When a C dangling bond (backed by three C) near the interface of SiO2 on diamond(111) (0.9 Å into the diamond from interface 1, Fermi level at the VBM of diamond, against H2 molecules) is calculated with HISS (remark: one site in one model; not checked against measurements), the defect formation energy from the H-passivated site, charge state +1 is 2.21 eV, the defect formation energy from the H-passivated site, charge state 0 is 2.29 eV and the defect formation energy from the H-passivated site, charge state -1 is 6.02 eV.
We ran PBEsol on the band of the bend of OH bonded to Si (mixed with the bend of OH bonded to Ge; the highest in wavenumber of 3 such; one mode per cell) at the reacting site before the step Ge-O-H* + Hf(NMe2)4 → Ge-O-Hf(NMe2)3* + HNMe2 (earlier: GeCl4 binds at O-H and loses Cl as HCl, then H2O replaces the grafted group's Cl with OH, releasing HCl (three times)) on α-cristobalite SiO2(101) surface with 4.9 single silanol groups per nm² (in-plane cell area of 1.6 nm²) (remark: not checked against measurements) and found that its IR band intensity per simulation cell (electric field along the surface normal) is 5.6 km/mol.
We ran r²SCAN on an O atom (bonded to 3 In; 2.99 Å from the defect) at an O vacancy (charge +2; the missing O was bonded to 4 In; nearest metals In at 2.3 Å, In at 2.5 Å, In at 2.6 Å, In at 2.9 Å and In at 3.2 Å) in amorphous indium gallium zinc oxide with an atomic ratio of In:Ga:Zn = 3:2:1 (remark: not checked against measurements; a learned potential made the glass; without the cell's charged background, about 0.2 eV higher per unit of positive charge; with the core hole its sign may differ) and found that its O 1s XPS binding energy shift (initial-state approximation) referenced to the mean of all O sites in the defect-free film is -0.19 eV and its initial-state O 1s core-level binding energy shift relative to the same atom in the defect-free structure is 0.21 eV.
When a Ga atom (bonded to 4 O at 1.81 to 1.87 Å) in amorphous Ga-Zn oxide (Ga:Zn = 1:1) (defect-free, quenched sample 3) is calculated with LAK on r2SCAN geometries (remark: such values missed their lab check; a learned potential made the glass), the C_Q (e²qQ/h) of ⁷¹Ga is 14.3 MHz.
When an ordered monolayer of the sulfonic acid C18H38O3S (R-SO3H → RSO3* + H*, R = octadecyl, H* on a surface anion) on uncovered β-Ga2O3 (010) surface (grafting density 1.46 molecules/nm², 1 per simulation cell) is calculated with r2SCAN+rVV10 on rev-vdW-DF2 geometries (remark: this kind of calculation missed its lab check; such changes were mostly too negative), the surface-dipole contribution to the work function change on coating (vacuum-level step, no band bending) is -0.69 eV.
When the band of the As-H stretch of AsH2 bonded to Si (the higher in wavenumber of 2 such; one mode per cell) at the reacting site after the step AsH3(g) → AsH2* + H* (at the two atoms of one dimer (bare Si and bare C)) on bare silicon (001) surface with a 2×1 reconstruction (in-plane cell area of 2.4 nm²) is calculated with rev-vdW-DF2 (remark: not checked against measurements; the product may have lower forms), the IR band intensity per simulation cell (electric field along the surface normal) is 0.8 km/mol.
We ran r2SCAN with half a core hole on an O atom (neighbours Ga at 1.80 Å (which has 4 O), Ga at 1.83 Å (5 O), Zn at 2.07 Å (4 O)) in amorphous ternary oxide containing gallium and zinc in a mole ratio of 5 to 1 (sample 4, generated by quenching, no defect introduced, smeared by 1 eV, energy axis anchored to the peak position measured for ZnO) (remark: such values missed their lab check; a learned potential made the glass) and found that its X-ray absorption peak energy Ep (O K edge, 5th of 5 peaks) is 546.7 eV.
When a Zn atom (bonded to 4 O; 2.88 Å from the defect) at interstitial H (charge -1; as a hydroxyl; nearest metals Zn at 2.3 Å, Zn at 2.3 Å, Zn at 2.4 Å, Zn at 2.6 Å and Zn at 2.9 Å) in amorphous ternary oxide containing gallium and zinc in a mole ratio of 1 to 5 is calculated with HSE06 on r2SCAN geometries (remark: such values missed their lab check; a learned potential made the glass; it may ionize in a larger cell; metals trap two of the electrons, and in HSE06 such forms are almost never as stable as charge +1; includes a lasting rearrangement of the glass), the ⁶⁷Zn NMR quadrupolar coupling parameter C_Q is -15.7 MHz.
We ran transition-state theory on r2SCAN+rVV10 on the reaction Si-O + CH3OH → Si-OCH3 + H-O of one molecule with one Si-O bond in Zn2SiO4 in non-crystalline form (for cleavage of one typical Si–O bond of length 1.66 Å, Si center bound to 4 O, departing O bound to 2 Si and 1 Zn, angles at O of 120° and 121° to the bond) (remark: not checked against measurements; a learned potential made the glass; other bonds change too; the search is unsure in glasses with a metal; includes a lasting rearrangement of the glass; a higher saddle may lie on the way; no tunnelling or back reaction) and found that its reaction rate per bond at 400 °C in equilibrium with a gas reservoir at 1 bar (log10 of the value in s⁻¹) is -21.4 and its reaction rate per bond at 900 °C in equilibrium with a gas reservoir at 1 bar (log10 of the value in s⁻¹) is -11.0.
When Ni on Ti's site in anatase TiO2 (I41/amd) (charge -2, spin 1, about D2d symmetry, nucleus: Ti with 6 O at 1.86 to 2.03 Å, 2.99 Å from the atom with the most spin, mean of 4 alike) is calculated with HSE06 (remark: hardly checked against measurements for such a metal), the smallest-magnitude principal value of the ⁴⁷Ti hyperfine tensor is -0.01 MHz, the principal titanium-47 hyperfine parameter of intermediate magnitude is 0.38 MHz, the principal titanium-47 hyperfine parameter of greatest magnitude is 0.60 MHz and the a_iso^core(⁴⁷Ti) is 0.03 MHz.
When CHOH on the dmpd-covered Ru(0001) surface (1.3 dmpd nm⁻²) (1.59 nm² cell, dmpd: 2,4-dimethylpentadienyl) is calculated with rev-vdW-DF2 (remark: an adsorbed state may be short-lived), the Bader charge on the adsorbate (net) is -0.46 e, the change in work function due to adsorption is -0.12 eV and the highest unscaled harmonic adsorbate frequency ω_max is 3481 cm⁻¹.
We ran r²SCAN on an extra Ir atom in amorphous Y2Si2O7 (charge +1, Fermi level at mid-gap, mean over cells' lowest sites) (remark: not checked against measurements; a learned potential made the glass; the glass settled further in some cells) and found that its formation energy in the Ir-rich limit (bulk Ir reference) is 3.40 eV and its solution energy relative to an isolated Ir atom is -3.71 eV.
When the aqueous conversion of [Ce(C2H4O7P2)(H2O)4]⁻ (roughly pentagonal bipyramidal, doublet, ligand bound by 3 phosphoryl O, protonated at alcohol O) to [Ce(C2H5O7P2)(OH)(H2O)4]⁻ (capped octahedral, doublet, ligand bound by 2 phosphoryl O, protonated at alcohol O and phosphoryl O) (balanced by liquid water; ligand, in any protonation state: 1-hydroxyethane-1,1-diphosphonate) is calculated with PBE0-D3(BJ)/SMD//B3LYP-D4 with no outer waters (remark: not checked against measurements), the standard Gibbs energy change (ΔG°, 25 °C) is 21.6 kJ/mol.
We ran PBEsol on Ni_i diffusion in magnesia (path: the lowest for long-range travel, charge +2) (remark: a rival form or path lies close; not checked against measurements) and found that its migration volume ΔVm = ∂Em/∂P is 0.4 Å^3.
When hydrogen interstitial defect in a-In-Si-O, In/Si = 5/1 (site-averaged value) is calculated with r²SCAN (remark: a learned potential made the glass; not checked against measurements; leaves out levels buried in the valence band, so may be too shallow; some of its traps are shallow in r2SCAN, and may ionise in a larger cell), the occupied Kohn–Sham defect level relative to the CBM, q = -1, hydroxyl beside two trapped electrons is -0.20 eV.
When the reaction La* + 3 Cl* + DME(g) → La vacancy + LaCl3(DME)(g) (DME = 1,2-dimethoxyethane) at a top La atom (originally bonded to 8 Cl) on LaCl3 surface with (10-10) orientation (surface area of 1.96 nm² per cell) is calculated with r2SCAN+rVV10 (remark: not checked against measurements), the overall reaction energy per removed atom is 3.08 eV.